Calculated properties

* trigonal GaSiAsS (P3m1, no. 156): r2SCAN+rVV10 per-atom electron population of the occupied Ga(4s) states 1.1, mean energy of the filled gallium 4s states measured from the valence band edge -7.67 eV, per-atom electron population of the occupied Ga(4p) states 1.7, per-atom electron population of the occupied Si(3p) states 2.6, per-atom electron population of the occupied As(4s) states 1.6, mean energy of the filled arsenic 4s states measured from the valence band edge -10.64 eV
* tetragonal NiPdPtSn (P4/nmm, no. 129): DFT (r2SCAN) per-atom electron population of the occupied Sn(5s) states 1.4, occupied Sn 5s band center relative to the Fermi level -8.59 eV, per-atom electron population of the occupied Sn(5p) states 2.7, occupied Sn 5p band center relative to the Fermi level -4.55 eV